First-principles data

Formula	Symmetry	Method	Result
AcK$_3$O$_8$P$_2$	P2$_1$/m	r²SCAN	phosphorus 3p occupation number per atom 1.1; centre of gravity of the occupied P 3p states with respect to the top of the valence band -4.68 eV; oxygen 2p occupation number per atom 5.0; centre of gravity of the occupied O 2p states with respect to the top of the valence band -2.35 eV
BaNaSe$_4$Ta	P2$_1$/m	r²SCAN+rVV10	barium 5p occupation number per atom 6.0; centre of gravity of the occupied Ba 5p states with respect to the top of the valence band -12.59 eV; tantalum 5d occupation number per atom 3.7; selenium 4p occupation number per atom 4.8; centre of gravity of the occupied Se 4p states with respect to the top of the valence band -1.81 eV
SrLaSbTe	R3m	r²SCAN+rVV10	lanthanum 5d occupation number per atom 1.9; lanthanum 4f occupation number per atom 0.2; centre of gravity of the occupied La 4f states with respect to the top of the valence band -1.00 eV; antimony 5s occupation number per atom 1.6; centre of gravity of the occupied Sb 5s states with respect to the top of the valence band -7.93 eV; antimony 5p occupation number per atom 4.3
Li2Cu2HfS4	C2/m	r²SCAN	copper 3d occupation number per atom 9.7; centre of gravity of the occupied Cu 3d states with respect to the top of the valence band -2.36 eV; hafnium 5d occupation number per atom 2.8; sulfur 3p occupation number per atom 4.9; centre of gravity of the occupied S 3p states with respect to the top of the valence band -3.79 eV
IrLa$_2$Pd	P2$_1$/m	r²SCAN	palladium 4d occupation number per atom 9.2; Pd 4d-band center vs. E$_F$ (occupied states) -3.30 eV
O$_8$Rb$_3$SnTl$_3$	R-3m	r²SCAN	rubidium 4p occupation number per atom 5.9; centre of gravity of the occupied Rb 4p states with respect to the top of the valence band -9.80 eV; thallium 6s occupation number per atom 0.8; centre of gravity of the occupied Tl 6s states with respect to the top of the valence band -4.88 eV; thallium 6p occupation number per atom 0.7; centre of gravity of the occupied Tl 6p states with respect to the top of the valence band -2.49 eV
Al$_3$Ge$_2$Y$_2$	C2/m	r²SCAN	yttrium 4d occupation number per atom 2.3; Y 4d-band center vs. E$_F$ (occupied states) -2.40 eV; aluminum 3p occupation number per atom 2.0; Al 3p-band center vs. E$_F$ (occupied states) -3.65 eV; germanium 4s occupation number per atom 1.3; Ge 4s-band center vs. E$_F$ (occupied states) -9.07 eV
BaO$_6$Os$_2$	P-31m	r²SCAN	barium 5p occupation number per atom 5.9; centre of gravity of the occupied Ba 5p states with respect to the top of the valence band -11.99 eV; osmium 5d occupation number per atom 5.3; centre of gravity of the occupied Os 5d states with respect to the top of the valence band -4.45 eV; oxygen 2p occupation number per atom 4.9; centre of gravity of the occupied O 2p states with respect to the top of the valence band -4.45 eV
Al$_4$Cu$_3$La$_2$Pt	P-4m2	r²SCAN	copper 3d occupation number per atom 9.7; Cu 3d-band center vs. E$_F$ (occupied states) -3.35 eV; aluminum 3p occupation number per atom 2.4; Al 3p-band center vs. E$_F$ (occupied states) -2.69 eV
AlLaPt	Pbcm	r²SCAN	lanthanum 5d occupation number per atom 2.2; La 5d-band center vs. E$_F$ (occupied states) -2.39 eV; lanthanum 4f occupation number per atom 0.2; La 4f-band center vs. E$_F$ (occupied states) -2.14 eV; platinum 5d occupation number per atom 8.9; Pt 5d-band center vs. E$_F$ (occupied states) -3.84 eV
Cs	I4/mmm	r²SCAN	cesium 5p occupation number per atom 6.0; Cs 5p-band center vs. E$_F$ (occupied states) -11.28 eV
Co$_4$La$_3$Sn$_4$	I-43m	r²SCAN	tin 5s occupation number per atom 1.4; Sn 5s-band center vs. E$_F$ (occupied states) -7.91 eV; tin 5p occupation number per atom 2.9; Sn 5p-band center vs. E$_F$ (occupied states) -2.78 eV
Y$_5$Zr	Amm2	r²SCAN	yttrium 4d occupation number per atom 2.1; Y 4d-band center vs. E$_F$ (occupied states) -0.98 eV; zirconium 4d occupation number per atom 3.0; Zr 4d-band center vs. E$_F$ (occupied states) -0.84 eV
YMg12	I4/mmm	r²SCAN	yttrium 4d occupation number per atom 2.7; Y 4d-band center vs. E$_F$ (occupied states) -1.13 eV
Sb$_3$Se$_8$ThTl$_3$	R-3m	r²SCAN+rVV10	thallium 6s occupation number per atom 1.9; centre of gravity of the occupied Tl 6s states with respect to the top of the valence band -4.95 eV; thallium 6p occupation number per atom 1.0; thorium 6d occupation number per atom 2.3; thorium 5f occupation number per atom 0.6; centre of gravity of the occupied Th 5f states with respect to the top of the valence band -1.69 eV
Au$_4$MgY$_5$	P4/mmm	r²SCAN	yttrium 4d occupation number per atom 2.2; Y 4d-band center vs. E$_F$ (occupied states) -2.28 eV; gold 5d occupation number per atom 9.6; Au 5d-band center vs. E$_F$ (occupied states) -5.05 eV